DFT results

Within DFT-PBEsol, PbZn3SSe3 (space group Pmm2) (remark: without LO-TO splitting) is found to have a highest phonon wavenumber at q = 0 (without LO–TO splitting) of 285 1/cm.

Within DFT-r2SCAN, the Zr-Mo-Au compound Zr2MoAu (space group Fm-3m) (biaxial ε∥ = +2%, (001) plane) (remark: without LO-TO splitting) is found to have a highest phonon wavenumber at q = 0 (without LO–TO splitting) of 200 1/cm.